| Crystal | System | Functional | Remark | Result |
|---|---|---|---|---|
| V_Si near the SiO₂/Si₀.₇₅Ge₀.₂₅(001) interface (Si₀.₇₅Ge₀.₂₅ pseudomorphic to Si) | 3.3 Å into the Si0.75Ge0.25 from interface 2, at a site bonded to 1 Ge + 3 Si | HSE06 hybrid DFT | one site in one model; one charge is only metastable; a nearby site is lower; a lower state of another sort isn't counted; not converged with the cell's size; this method missed its lab check | defect level above the Si₀.₇₅Ge₀.₂₅ VBM for a change of charge from +1 to 0 with atoms frozen in the initial-state geometry 0.08 eV; lattice relaxation energy following the vertical +1 → 0 transition 0.38 eV; configuration-coordinate difference ΔQ between the +1 and 0 charge states 8.1 amu^½ Å |
| Ge vacancy near the heterointerface of Si₀.₇₅Ge₀.₂₅ coherently grown on Si(001) | 0.7 Å into the Si0.75Ge0.25 from interface 1, at a site bonded to 4 Si | HSE06 hybrid DFT | one site in one model; the defect moves or rebonds away from this site; a nearby site is lower; a lower state of another sort isn't counted; this method missed its lab check; includes rebonding | defect level above the Si₀.₇₅Ge₀.₂₅ VBM for a change of charge from 0 to -1 with atoms frozen in the initial-state geometry 0.72 eV; defect level above the Si₀.₇₅Ge₀.₂₅ VBM for a change of charge from -1 to 0 with atoms frozen in the initial-state geometry 0.37 eV; configuration-coordinate difference ΔQ between the 0 and -1 charge states 11.3 amu^½ Å |